| compound | symmetry | system | method | remark | Fermi contact hyperfine constant for ¹⁹F [MHz] | anisotropic ¹⁹F hyperfine constant b (A∥ = a + 2b) [MHz] |
|---|---|---|---|---|---|---|
| alpha-quartz GeO2 | P3121 | Al on Ge's site next to F on O's site, charge -1, spin 1/2, about C1 symmetry, nucleus: F with 1 Al at 1.73 Å, part of the defect, 2.29 Å from the atom with the most spin | r2SCAN on HSE06 geometries | this charge is never the stable one; in a test radical the isotropic part was over 25% off the all-electron value | 807 | 176 |
| alpha-Al2O3 | R-3c | F on O's site next to N on O's site, charge +1, spin 1/2, about C1 symmetry, nucleus: F with 3 Al at 1.89 to 2.16 Å, part of the defect, 2.66 Å from the atom with the most spin | HSE06 hybrid DFT | in a test radical the isotropic part was over 25% off the all-electron value | -12.3 | 2.90 |
| HfO2 | Pca21 | F on O's site next to Zr on Hf's site, charge 0, spin 1/2, on the O site with 3 Hf at a mean 2.10 Å, about C1 symmetry, nucleus: F with 1 Zr at 2.21 Å, 2 Hf at 2.24 to 2.26 Å and 1 O at 2.45 Å, part of the defect, 2.21 Å from the atom with the most spin | HSE06 hybrid DFT | the electron may be partly the host's own; in a test radical the isotropic part was over 25% off the all-electron value | -3.88 | 8.78 |
| baddeleyite (zirconium dioxide) | - | Cl_O-F_i, charge +1, spin 1/2, on the O site with 3 Zr at a mean 2.09 Å, about C1 symmetry, nucleus: F with 3 Zr at 2.19 to 2.50 Å, 1 O at 2.40 Å and 1 Cl at 2.49 Å, part of the defect, 3.96 Å from the atom with the most spin | PBEsol on HSE06 geometries | this charge is never the stable one; in a test radical the isotropic part was over 25% off the all-electron value | 8.12 | 19.8 |
| monoclinic gallium(III) oxide | - | F_O-Mg_Ga, charge +1, spin 1/2, on the O site with 3 Ga at a mean 1.91 Å and the Ga site with 6 O at a mean 2.00 Å, about C1 symmetry, nucleus: F with 1 Ga at 1.90 Å and 1 Mg at 2.11 Å, part of the defect, 3.1 Å from the atom with the most spin | r2SCAN on HSE06 geometries | in a test radical the isotropic part was over 25% off the all-electron value | -4.13 | 0.98 |
| bixbyite indium(III) oxide | - | Mg_In-F_i, charge -1, spin 1/2, on the In site with 6 O at a mean 2.18 Å, about C1 symmetry, nucleus: F with 2 In at 2.13 to 2.16 Å and 1 O at 2.33 Å, part of the defect, 2.33 Å from the atom with the most spin | r2SCAN on HSE06 geometries | a lower, rearranged state exists; in a test radical the isotropic part was over 25% off the all-electron value | 115 | 118 |
| hexagonal La2O3 | P-3m1 | F on O's site next to Ge on La's site, charge +1, spin 1/2, on the O site with 6 La at a mean 2.73 Å, about Cs symmetry, nucleus: F with 5 La at 2.54 to 2.91 Å, part of the defect, 3.3 Å from the atom with the most spin | r2SCAN on HSE06 geometries | this charge is never the stable one; in a test radical the isotropic part was over 25% off the all-electron value | 38.3 | 7.27 |
| ZrSiO4 | I41/amd | F on O's site, charge 0, spin 1/2, about Cs symmetry, nucleus: F with 1 Si at 1.65 Å and 1 Zr at 2.28 Å, part of the defect, 2.83 Å from the atom with the most spin | PBEsol on HSE06 geometries | this charge is never the stable one; in a test radical the isotropic part was over 25% off the all-electron value | 617 | 18.7 |